First-principles data

Calculations on an isolated slab with 8 metal-atom layers built from bulk ferroelectric Pca21 ZrO2 in the (101) orientation (c-axis polarization, 4 H2O added to each side of the slab, in-plane cell area 37 Å²) with LDA on r2SCAN+rVV10 geometries (remark: not checked against measurements; includes the effect of the field from its faces' net charge; it may have no barrier to the lower form; only metastable) yield a surface excess energy per unit area relative to the parent crystal and gaseous H2O at 0 K, averaged over both sides of -0.805 J/m2 and an energy with respect to the bulk monoclinic (P21/c) phase and isolated H2O at 0 K of -192.7 meV per cation.
Calculations on an Ag interstitial in MgO (each chemical potential set to the energy per atom of the pure element) with rev-vdW-DF2 with HSE06 band edges (remark: a lower state may be missing; not checked against measurements) yield a formation energy (EF = Eg/2) of 9.94 eV and a stable charge state q at midgap EF of 1 e.
Calculations on an O atom (bonded to 3 In; 1.75 Å from the defect) at an O vacancy (charge +2; the missing O was bonded to 3 In; nearest metals In at 1.7 Å, In at 2.3 Å, In at 2.4 Å, In at 3.1 Å and In at 3.3 Å) in amorphous mixed oxide of indium, gallium and zinc in the atomic proportions 10:1:1 with HSE06 on r2SCAN geometries (remark: such values missed their lab check; a learned potential made the glass; includes a lasting rearrangement of the glass) yield a ¹⁷O quadrupolar coupling constant C_Q of 5.47 MHz.
Calculations on the dissociation of adsorbed SiH3F into adsorbed SiH2F and H on the Co/Si-terminated CoSi(100) surface with harmonic transition-state theory on optB88-vdW//rev-vdW-DF2 (remark: the same calculation in rev-vdW-DF2 missed its lab check on barriers; it probably has a faster way to split) yield a decadic logarithm of the forward rate coefficient in s⁻¹ at 200 °C of 10.9, a decadic logarithm of the forward rate coefficient in s⁻¹ at 300 °C of 11.2, a decadic logarithm of the forward rate coefficient in s⁻¹ at 400 °C of 11.4, a 300 °C reverse rate constant per site at unit coverages, log10(k/s⁻¹) of 9.6 and a common logarithm of the reaction probability per molecule striking the surface from the gas at 300 °C of 0.0.
Calculations on the transfer of the cyclic ligand from Ru(cyclo[C(CHCH3)CHCHCHCH])* to the Al-terminated RuAl(100) surface, leaving a bare Ru adatom with r2SCAN+rVV10//rev-vdW-DF2 (remark: this method puts whole depositions too far uphill) yield a surface reaction energy ΔE, each adsorbate in its own cell of 0.78 eV.
With r2SCAN, we obtain for a Zn atom (bonded to 4 O; 3.73 Å from the defect) at an O vacancy holding one H (charge +1; as H on metal; the missing O was bonded to 2 In and 1 Zn; nearest metals In at 2.1 Å, Zn at 2.5 Å, In at 2.6 Å, Zn at 2.9 Å and Zn at 3.7 Å) in low-density amorphous InGaZnO4 (4.75 g/cm³) (remark: not checked against measurements; a learned potential made the glass; without the cell's charged background, about 0.2 eV higher per unit of positive charge; with the core hole its sign may differ) an initial-state Zn 1s core-level binding energy shift relative to the Zn average in the defect-free film of 0.32 eV and an initial-state chemical shift of the Zn 1s XPS binding energy from the same atom's defect-free value of 0.24 eV.
Calculations on a substitutional Pd impurity at the Hf site in monoclinic HfO2 (space group P21/c, #14) (overall spin moment 1 μB when the defect charge is -1, 0 μB when it is -2, metastable arrangement when it is -1) with DD-r2SCAN (remark: a lower electronic state was found; the carrier changes its orbital on the way; such barriers missed their lab check, and real ones can be far lower) yield a ΔEb for e⁻ capture (Marcus), initial charge state -1 of 1.32 eV.
Calculations on a Co interstitial in hexagonal Ti2AlN (space group P63/mmc, #194) with optB86b-vdW on r2SCAN geometries (remark: not checked against measurements) yield an E_sol(Co) vs. bulk Co of 1.20 eV.
With r2SCAN with HSE06 band edges, we obtain for Gd on Si's site in Si2CN4 (space group Aea2) (with chemical potentials relative to the elements of -4.99 eV for Gd and -2.98 eV for Si) (remark: the host itself is unstable; the chemical potentials are unsure; not converged with the cell's size; the guest's 4f shell is frozen; not checked against measurements) an energy of formation for net charge +2 with the electron chemical potential at the VBM of 4.36 eV, an energy of formation for net charge -1 with the electron chemical potential at the VBM of 5.19 eV and a formation energy (EF = Eg/2) of 2.31 eV.
With r2SCAN, we obtain for an In atom (bonded to 5 O; to 6 O without the defect; 3.58 Å from the defect) at interstitial H (charge -1; as H on metal; nearest metals Zn at 1.6 Å, In at 2.3 Å, In at 2.6 Å, Ga at 3.4 Å and In at 3.6 Å) in amorphous In-Ga-Zn oxide (In:Ga:Zn = 2:2:1) (remark: not checked against measurements; a learned potential made the glass; usually not the lowest form at this charge; without the cell's charged background, about 0.2 eV higher per unit of positive charge; with the core hole its sign may differ) an initial-state In 1s core-level binding energy shift relative to the In average in the defect-free film of 0.26 eV and an initial-state chemical shift of the In 1s XPS binding energy from the same atom's defect-free value of 0.14 eV.
With transition-state theory on rev-vdW-DF2//r2SCAN+rVV10, we obtain for bis(ethylcyclopentadienyl)ruthenium adsorbed on a full inhibitor layer of butylphosphonic acid (bound by BuPO3H2 + OH* → PC4H10O3* + H2O; 5.4 per nm²), less one molecule per cell, on amorphous Al2O3 surface with an OH density of 7.2 nm⁻² (1.11 nm² supercell, gas pressure 10 Pa) (remark: not checked against measurements; one patch of a glass that a learned potential made; the reference layer relaxed to a lower form; the slab has a lower form; with estimated vibrations) a log10(equilibrium coverage) of the molecularly adsorbed species at 250 °C, as a fraction of sites and with reactions neglected of -8.1.
With HSE06 on r2SCAN geometries, we obtain for a Zn atom (bonded to 5 O; 3.60 Å from the defect) at interstitial H (charge +1; as a hydroxyl; nearest metals Zn at 2.3 Å, Zn at 2.5 Å, Ga at 2.5 Å, In at 2.9 Å and Ga at 3.0 Å) in amorphous mixed oxide of indium, gallium and zinc in the atomic proportions 1:1:2 (remark: such values missed their lab check; a learned potential made the glass) a QCC C_Q for Zn-67 of -25.1 MHz.
Calculations on F on O's site in amorphous In-Ga-Zn oxide (In:Ga:Zn = 1:3:6) (at an O site originally bonded to In at 2.12 Å, Zn at 2.15 Å, In at 2.29 Å, In at 2.41 Å) with DD-PBE0 (remark: a learned potential made the glass; not checked against measurements; one site in one model) yield a transition level (+/-) below Ec of 0.15 eV.
Calculations on polar orthorhombic (Pca21) Hf0.5Zr0.5O2 with Ca on 3.12% of the cation sites and compensating vacancies on 1.56% of the O sites ((111) film at +1% biaxial strain, one quasi-random Zr16Hf15CaO63 cell) with r2SCAN+rVV10 yield a V per cation of 34.07 Å^3, a mean polar displacement of the anions from their fluorite sites of 0.266 angstrom and an average in-plane stress (positive = tensile, negative = compressive) of 3.6 GPa.
With transition-state theory on rev-vdW-DF2//r2SCAN+rVV10, we obtain for methoxo(methyl)bis(methylcyclopentadienyl)hafnium adsorbed on Cu(111) (clean surface) (1.48 nm² supercell, gas pressure 10 Pa) (remark: this method missed its lab check on desorption) a log10(equilibrium coverage) of the molecularly adsorbed species at 250 °C, as a fraction of sites and with reactions neglected of -6.2.
Calculations on single-layer WS2 stacked on polar single-layer Ga2S3 with the α-In2Se3 structure (2×2/√3×√3 stacking, 30° rotation, mismatch taken up by the polar layer, its sixfold-coordinated side facing WS2 and its dipole pointing away) with r2SCAN+rVV10 (remark: not checked against measurements) yield an interlayer cohesive energy of 15.46 meV/Å^2, a van der Waals gap (distance between facing atomic planes) of 3.390 angstrom, a vacuum-to-vacuum electrostatic potential step (top minus bottom) of -1.524 V and a 2D electron density gained by WS2 from the polar layer of -0.28 ×10¹² cm⁻².
Calculations on the reaction Ru(C6H6)(chd) → Ru(C6H6)* + chd (Ru(C6H6)(chd) = (benzene)(1,3-cyclohexadiene)ruthenium) at a full inhibitor layer of acetylacetone (enol) (bound by Hacac + NH2* → C5H7O2* + NH3; 3.4 per nm²), less one molecule per cell, on amorphous Si3N4 surface with 4.3 NH2 nm⁻² and 4.3 NH nm⁻² (1.16 nm² supercell, gas pressure 10 Pa) with transition-state theory on HSE06-D3(BJ)//r2SCAN+rVV10 (remark: not checked against measurements; from a constrained structure, not a true saddle; its edge-sharing tetrahedra may be unusually reactive; one patch of a glass that a learned potential made; the slab has a lower form; the true top may be higher; with estimated vibrations) yield a decadic logarithm of the rate coefficient in s⁻¹ for reaction out of the adsorbed state at 250 °C of -20.9.
With TASK on r2SCAN+rVV10 geometries, we obtain for a PbTiO3(001) thin-film capacitor (polar tetragonal P4mm phase) with Ir-terminated IrAl(001) electrodes at zero bias (short circuit) (PbO-terminated film of 17 cation planes, IrAl electrodes (CsCl structure) coherently strained to the film, sharp interfaces, monodomain) (remark: the same calculation in r2SCAN+rVV10 missed its lab check; the electrode is strained by up to 8.3%; sensitive to the k-mesh; includes any change in the interface's bonding) a change in electron Schottky barrier height on polarization reversal (P away from minus toward the electrode) of 0.10 eV.
With r2SCAN, we obtain for O at the Σ7 (321)[-111] symmetric tilt grain boundary in fcc Ir (one solute atom per 0.83 nm²) (remark: not checked against measurements) an E(solute at its as-cleaved free-surface site) − E(solute on a substitutional site in bulk Ir) of -3.31 eV.
Calculations on an unsaturated bond on a Si atom bonded to three other Si atoms, close to the interface of Si2N2O on Si(001) (1.0 Å into the Si from interface 2, total charge 0, reaction: Si• + H2 → Si-H + H) with HSE06 (remark: one path at one site in one model; the released atom ends up bonded, not free; an end point may not be fully relaxed; the path dips below its end; this method missed its lab check) yield a backward barrier of 0.90 eV and a reaction energy of -0.08 eV.
Calculations on an O atom (bonded to 1 In, 1 Ga and 2 Zn at 1.87 to 2.21 Å) in amorphous mixed oxide of indium, gallium and zinc in the atomic proportions 1:3:2 (pristine structure from quench run 4) with LAK on r2SCAN geometries (remark: such values missed their lab check; a learned potential made the glass) yield a ¹⁷O quadrupolar coupling constant C_Q of 2.40 MHz.
With transition-state theory on optB88-vdW//r2SCAN+rVV10, we obtain for the reaction OH* + BuSH → SBu* + H2O (BuSH = butanethiol) on amorphous WO3 with an OH density of 4.1 nm⁻², as a model of native W oxide (1.46 nm² supercell, gas pressure 10 Pa) (remark: r2SCAN+rVV10 missed its lab check on sticking probabilities; an upper limit; from a constrained structure, not a true saddle; one patch of a glass that a learned potential made; with estimated vibrations) a log10 of the site-normalized net reaction rate in s⁻¹ at 150 °C, with competing channels neglected of -5.7, a log10 of the site-normalized net reaction rate in s⁻¹ at 250 °C, with competing channels neglected of -4.6, a log10 of the site-normalized net reaction rate in s⁻¹ at 350 °C, with competing channels neglected of -3.9 and a log10 of the site-normalized net reaction rate in s⁻¹ at 450 °C, with competing channels neglected of -3.3.
Calculations on self-trapped holes (a peroxide at charge +2) in amorphous In-Ga-Zn oxide (In:Ga:Zn = 2:1:1) (on atoms within a few Å of an O site at the top of the valence band, originally bonded to Zn at 1.90 Å, Ga at 1.97 Å, In at 2.05 Å, Fermi level at the conduction band minimum, against the perfect film) with HSE06 (relaxed in HSE06) (remark: a learned potential made the glass; not checked against measurements, and a related check on crystals missed; one site in one model) yield a defect formation energy E^f[X^q] for q = +2 of 3.10 eV and a defect formation energy E^f[X^q] for q = +1 of 1.80 eV.
Calculations on interstitial Co in 4H-SiC (space group P63mc) (4H polytype, charge +1, spin 1, about C3v symmetry, nucleus: Si with 4 C at 1.88 to 1.90 Å, 3.78 Å from the atom with the most spin, mean of 3 alike) with DD-PBE0 on HSE06 geometries yield a net spin within the atom's Voronoi cell of 0.010 electrons.